Calculated properties

* Sc6NiPd5 (Immm): r²SCAN elastic stiffness constant C11 177 GPa, elastic stiffness constant C12 95.0 GPa, elastic stiffness constant C13 88.1 GPa, elastic stiffness constant C22 170 GPa, elastic stiffness constant C23 95.3 GPa, elastic stiffness constant C33 176 GPa
* Zr2FeNiSb2 (R3m): r²SCAN net magnetization 0.00 μ_B/atom